near-interface V_Si at SiO2/relaxed Si0.5Ge0.5(001), z = 8.9 Å into Si0.5Ge0.5, with z = 0 at interface 2, site surrounded by 2 Ge and 2 Si nearest neighbours by TASK (remark: one site in one model; not converged with the cell's size; the same calculation in HSE06 missed its lab check) → defect transition level (0/-1) above EV of Si0.5Ge0.5 0.19 eV, defect transition level (-1/-2) above EV of Si0.5Ge0.5 0.34 eV